DFT results

[DFT-PBEsol] Ca₂InPd₃ (R3̄m, rhombohedral): density of states within about 0.2 eV of the Fermi level = 0.430 states/eV per atom, shear modulus (Hill average) = 37.29 GPa, Young's modulus (Hill average) = 98.58 GPa, elastic constant C11 = 149.1 GPa, elastic constant C12 = 51.18 GPa, elastic constant C13 = 65.24 GPa
[OFR2] ordered ScTe₀.₅S₀.₅ (P6₃/mmc, hexagonal), -3.6% biaxial strain in the (0001) plane: density of states within about 0.2 eV of the Fermi level = 0.291 states/eV per atom, energy relative to the unstrained cell = 25.50 meV/atom, mean in-plane stress, positive in tension = -5.625 GPa
[DFT-HSE06] AlMg₂Pd₂ (Immm, orthorhombic), +1.5% uniaxial strain along [001]: density of states within about 0.2 eV of the Fermi level = 0.329 states/eV per atom, energy relative to the unstrained cell = 0.580 meV/atom, uniaxial stress, positive in tension = 1.137 GPa
[WC] Li4Cu (I4/mmm): density of states within about 0.2 eV of the Fermi level = 0.415 states/eV per atom
[SCAN] CoHfNiSi₃ (R3m, rhombohedral), -0.5% biaxial strain in the (0001) plane: density of states within about 0.2 eV of the Fermi level = 0.318 states/eV per atom
[DFT-PBEsol] Ru2Pt3 (R-3m), +2.4% biaxial strain in the (0001) plane: density of states within about 0.2 eV of the Fermi level = 1.160 states/eV per atom, energy relative to the unstrained cell = 29.83 meV/atom, mean in-plane stress, positive in tension = 12.89 GPa
[PBEsol+SOC] Hf₃Nb₂Sc (P6̄2m, hexagonal), on the lattice of ScHf3Zr2: density of states within about 0.2 eV of the Fermi level = 1.356 states/eV per atom
[DFT-r2SCAN] RhSiSr (P4/nmm, tetragonal): density of states within about 0.2 eV of the Fermi level = 0.462 states/eV per atom
[mBEEF] Au₃Cd₂ (I4/mmm, tetragonal): density of states within about 0.2 eV of the Fermi level = 0.255 states/eV per atom
[DFT-r2SCAN] ordered Ge₀.₅Si₃.₅C (R3m, rhombohedral), -3% biaxial strain in the (0001) plane, other dimensions held: density of states within about 0.2 eV of the Fermi level = 0.108 states/eV per atom, energy relative to the unstrained cell = 22.70 meV/atom, mean in-plane stress, positive in tension = -7.468 GPa
[DFT-r2SCAN] RuPdSi2 (Fm-3m): density of states within about 0.2 eV of the Fermi level = 0.859 states/eV per atom, mean Fermi velocity = 4.030 10⁵ m/s, Drude plasma energy (mean over directions) = 6.886 eV, resistivity times mean free path, ρλ (mean over directions) = 6.702 10⁻¹⁶ Ω m²
[DFT-r2SCAN] Mo₄W₅ (P3̄m1, trigonal): density of states within about 0.2 eV of the Fermi level = 0.481 states/eV per atom
[BEEF-vdW] HfGa2 (Cmcm): density of states within about 0.2 eV of the Fermi level = 0.539 states/eV per atom
[WC] TaNb2VC4 (P3m1), on the lattice of TaNb2SiC4: density of states within about 0.2 eV of the Fermi level = 0.419 states/eV per atom
[DFT-r2SCAN] LaPd₂Y (Fm3̄m, cubic): density of states within about 0.2 eV of the Fermi level = 0.639 states/eV per atom, mean Fermi velocity = 6.036 10⁵ m/s, Drude plasma energy (mean over directions) = 5.439 eV, resistivity times mean free path, ρλ (mean over directions) = 10.81 10⁻¹⁶ Ω m²
[r²SCAN+rVV10] Ca₂CuPd₂ (Immm, orthorhombic): density of states within about 0.2 eV of the Fermi level = 0.317 states/eV per atom
[rev-vdW-DF2] Mg₂Si₃ (Pnnm, orthorhombic) (remark: doubtful: the cell isn't fully relaxed): density of states within about 0.2 eV of the Fermi level = 0.466 states/eV per atom
[HISS] ordered W₁.₅Mo₀.₅Ru (Cmmm, orthorhombic): density of states within about 0.2 eV of the Fermi level = 0.538 states/eV per atom
[r²SCAN+rVV10] LaRuSi₃ (I4mm, tetragonal): density of states within about 0.2 eV of the Fermi level = 0.354 states/eV per atom
[WC] hexagonal GeMn₃: density of states within about 0.2 eV of the Fermi level = 1.526 states/eV per atom, spin polarisation near the Fermi level = -14.78 %, largest spin moment on one atom = 2.353 μB; vs observed: ordered moment 2.4 μB (D0_19, for Mn, 77 K, composition Mn3.4Ge)
[r²SCAN-L] AlV (Pmma, orthorhombic): density of states within about 0.2 eV of the Fermi level = 0.882 states/eV per atom, mean Fermi velocity = 2.371 10⁵ m/s, energy relative to the Cmmm structure = 27.24 meV/atom
[DFT-PBEsol] ZrRhPdAu (Pmmm), -1.6% uniaxial strain along [010]: density of states within about 0.2 eV of the Fermi level = 0.172 states/eV per atom, mean Fermi velocity = 3.849 10⁵ m/s, energy relative to the unstrained cell = 2.388 meV/atom, uniaxial stress, positive in tension = -3.014 GPa
[DFT-PBEsol] Ni₆SnW (P4/mmm, tetragonal): density of states within about 0.2 eV of the Fermi level = 0.949 states/eV per atom, shear modulus (Hill average) = 84.23 GPa, Young's modulus (Hill average) = 223.8 GPa, elastic constant C11 = 306.1 GPa, elastic constant C12 = 180.5 GPa, elastic constant C13 = 175.1 GPa
[DFT-PBEsol] VPt3 (Pm-3m), -1.5% uniaxial strain along [001]: density of states within about 0.2 eV of the Fermi level = 1.064 states/eV per atom, spin polarisation near the Fermi level = 73.92 %, largest spin moment on one atom = 1.422 μB, energy relative to the unstrained cell = 2.591 meV/atom, uniaxial stress, positive in tension = -3.818 GPa; vs observed: unstrained VPt3 (phase not stated): ordered moment 1 μB (for V, 1.7 K, atomically ordered)
[WC] AsO₂Y₂ (I4/mmm, tetragonal): density of states within about 0.2 eV of the Fermi level = 0.159 states/eV per atom
[optB88-vdW] Cu₂Ga₂S₅ (P3̄m1, trigonal): density of states within about 0.2 eV of the Fermi level = 0.489 states/eV per atom
[DFT-HSE06] CGe₃Pb₄ (Amm2, orthorhombic) (remark: doubtful): density of states within about 0.2 eV of the Fermi level = 0.257 states/eV per atom
[DFT-PBEsol] P₂ScTi (I4₁/amd, tetragonal), on the lattice of ScHfP2: density of states within about 0.2 eV of the Fermi level = 0.474 states/eV per atom
[WC] Al₅Rh₃ (Cmm2, orthorhombic), on the lattice of Ag3Al5: density of states within about 0.2 eV of the Fermi level = 0.513 states/eV per atom
[r²SCAN+rVV10] Ni₅Zr (Cmmm, orthorhombic): density of states within about 0.2 eV of the Fermi level = 0.977 states/eV per atom
[DFT-HSE06] ordered BaGa₀.₅Al₃.₅ (P4̄m2, tetragonal) (remark: doubtful): density of states within about 0.2 eV of the Fermi level = 0.164 states/eV per atom
[DFT-PBEsol] In₂LaPdSi (Imm2, orthorhombic): density of states within about 0.2 eV of the Fermi level = 0.260 states/eV per atom